{"formula": "MgPd2Ga", "sg": "Fm-3m", "case": "(110) surface, 6.5 Å film", "xc": "r²SCAN-L", "remark": "doubtful", "electron work function [eV]": 4.30}
{"formula": "SnAg4Pd", "sg": "C2/m", "case": "(0 1 0) surface, film 6.4 angstroms in thickness", "xc": "r²SCAN+SOC", "electron work function [eV]": 4.35}
{"formula": "NbGeTe4", "sg": "Cmc2_1", "case": "two-dimensional (2D) nanosheet, 2 monolayers", "xc": "HSE12s", "electron work function [eV]": 4.70}
{"formula": "VNbN2", "sg": "Imm2", "case": "(1 0 0) surface, film 4.3 angstroms in thickness", "xc": "PBEsol", "electron work function [eV]": 3.86}
{"formula": "CoRuSc6", "sg": "I4/mmm", "case": "(1 0 0) surface, film 8.9 angstroms in thickness", "xc": "HSE06", "remark": "doubtful", "electron work function [eV]": 3.35}
{"formula": "In4SbSe3", "sg": "I4/mmm", "case": "(1 0 0) surface, film 5.9 angstroms in thickness", "xc": "r2SCAN", "remark": "doubtful", "electron work function [eV]": 4.41}
{"formula": "Pd4Si", "case": "slab cut parallel to the (101) plane, around 9 angstroms thick, outermost palladium swapped out for platinum", "xc": "HSE06", "electron work function [eV]": 5.08}
{"formula": "Mo2V3", "sg": "R-3m", "case": "(11-20) surface, film 6.3 angstroms in thickness", "xc": "HSE06", "electron work function [eV]": 4.78}